* C on Si's site near the interface of nitrided SiO2 on the polar faces of 4H-SiC, 0.7 Å into the 4H-SiC from interface 1, the Si face, (0001), of 4H-SiC against nitrided SiO2, at a site bonded to 3 C + 1 N: hybrid DFT (HSE06) (remark: one site in one model; a metastable level; this method missed its lab check; includes rebonding) E_vert(-1 → 0) − E_V in 4H-SiC 1.62 eV, lattice relaxation energy following the vertical -1 → 0 transition 1.50 eV, ΔQ (0/-1) 7.0 amu^½ Å